Q: What does r2SCAN meta-GGA give for HfN2Zn (space group P3m1)?
A: The enthalpy of formation is -1.17 eV/atom.